Computed values

When neutral V$_\text{Ca}$ in double perovskite CaHe$_2$ZrF$_6$ (40-atom cell) is calculated with LDA, the net spin moment of the cell is 2 μB.
When Na2UF6 [P321] is calculated with HSE12, the computed gap between filled and empty levels is 4.400 eV and the largest spin moment on one atom is 1.964 μB.
We ran HSE06 on neutral Ti$_\text{Th}$ in ThZrTiO$_6$ [Cm] (36-atom cell) and found that its mean outward shift of the defect site's first shell of neighbours is -0.257 Å and its largest shift of a host atom is 0.511 Å.
When a VNi$_3$(0001) slab [P6$_3$/mmc] (8.2 Å film) is calculated with PBEsol, the surface energy is 2.46 J/m2.